Calculated properties

With PBEsol, we obtain for AuMgP(112̄0) [P3m1] (4.1 Å thin film) a surface energy of 0.63 J/m2. With HSEsol, we obtain for Hf₂MoRu(110) [P4/mmm] (6.8 Å thin film) (remark: doubtful: it includes the strain energy of another functional's geometry) a surface energy of 2.72 J/m2. With HSE06, we obtain for the (110) surface of Ba2SrMg [P4/mmm] (9.2 Å film) (remark: doubtful: it includes the strain energy of another functional's geometry) a surface energy of 0.37 J/m2. Calculations on the (100) surface of RbAgI2 [I-4m2] (4.5 Å film) with PBEsol yield a surface energy of 0.15 J/m2. With WC, we obtain for scheelite-type calcium molybdate(001) [I4₁/a] (5.7 Å thin film) (remark: doubtful: it includes the strain energy of another functional's geometry) a surface energy of 0.42 J/m2. With PBEsol, we obtain for the (001) surface of MnTiO3 [Pnma] (10.2 Å film) (remark: not the ground state) a surface energy of 1.00 J/m2. With PBEsol, we obtain for GaMn₂W(110) [Fm3̄m] (8.3 Å thin film) a surface energy of 2.60 J/m2. Calculations on CdMg₂O₄Zn(100) [I4̄2m] (4.7 Å thin film) with PBEsol yield a surface energy of 2.29 J/m2. With PET-OMat-S (machine-learned potential), we obtain for Ag₂Sn(100) [I4/mmm] (7.3 Å thin film) a surface energy of 0.62 J/m2. Calculations on the (110) surface of Y3RhPd2InSn2 [Amm2] (5.3 Å film) with HSE06 (remark: doubtful: it includes the strain energy of another functional's geometry) yield a surface energy of 1.40 J/m2. With r2SCAN, we obtain for Cd₂P₄SiSn(100) [I4̄] (5.8 Å thin film) a surface energy of 0.79 J/m2. With r2SCAN, we obtain for Al₂Ru(001) [I4/mmm] (16.8 Å thin film) a surface energy of 1.78 J/m2. Calculations on Hg₄Se₂Te₃Zn(112̄0) [R3m] (6.6 Å thin film) with HSE06 (remark: doubtful: it includes the strain energy of another functional's geometry) yield a surface energy of 0.13 J/m2. Calculations on the (0001) surface of In2Te3 [R-3c] (10.0 Å film) with SevenNet-l3i5 (machine-learned potential) (remark: doubtful: the cells may differ in a second way, such as a distortion that only some of them made, so their differences needn't come from the stated change) yield a surface energy of -0.09 J/m2. Calculations on the (110) surface of ZrPdAg [I4mm] (12.3 Å film) with PBEsol yield a surface energy of 1.56 J/m2. With r2SCAN, we obtain for Ba₂Cu₂Se₅Th(010) [C2/m] (8.4 Å thin film) a surface energy of 0.66 J/m2. Calculations on LiS₂Y(110) [I4₁/amd] (9.5 Å thin film) with MACE-MPA-0 (machine-learned potential) yield a surface energy of 0.87 J/m2. With r2SCAN, we obtain for the (11-20) surface of RhAl3S6 [R-3] (6.0 Å film) a surface energy of 0.61 J/m2. Calculations on C₄SiTaZr₂(112̄0) [P3m1] (5.1 Å thin film) with PBEsol yield a surface energy of 1.77 J/m2. With HSE06, we obtain for the (11-20) surface of HgIn4P4S [R3m] (8.3 Å film) a surface energy of 0.56 J/m2. Calculations on the (100) surface of MgAg2Cu [I-4m2] (9.8 Å film) with r²SCAN+rVV10 yield a surface energy of 1.31 J/m2. With r2SCAN, we obtain for Co₅GeSi₄(110) [P4/m] (9.1 Å thin film) a surface energy of 1.34 J/m2. With r2SCAN, we obtain for GaMgPt₂(112̄0) [P6₃/mmc] (10.6 Å thin film) a surface energy of 1.34 J/m2. Calculations on AgBiSe₃Sr(010) [P2₁/m] (10.4 Å thin film) with r2SCAN yield a surface energy of 0.47 J/m2. Calculations on BaCu₂HfSe₄(001) [I222] (4.2 Å thin film) with PBEsol yield a surface energy of 0.24 J/m2. With HSE06, we obtain for AuNiPd₂(101̄0) [R3̄m] (7.9 Å thin film) (remark: doubtful: it includes the strain energy of another functional's geometry) a surface energy of 1.49 J/m2. Calculations on Ag₆Au₇(101̄1) [R3̄m] (4.6 Å thin film) with r2SCAN yield a surface energy of 0.91 J/m2. With r2SCAN, we obtain for the (001) surface of Pd4As [P-421c] (8.5 Å film) a surface energy of 1.55 J/m2. With HSE06, we obtain for the (100) surface of PbSn4S5 [I4] (18.3 Å film) a surface energy of -0.13 J/m2. With PBEsol+SOC, we obtain for CeClTe(001) [P4/nmm] (8.1 Å thin film) a surface energy of 0.44 J/m2. Calculations on GeInO₃(101̄0) [P3̄1m] (9.2 Å thin film) with HSE06 yield a surface energy of 1.06 J/m2. Calculations on Al₂CoNi₂(001) [I4/mmm] (7.2 Å thin film) with MACE-MPA-0 (machine-learned potential) yield a surface energy of 2.86 J/m2.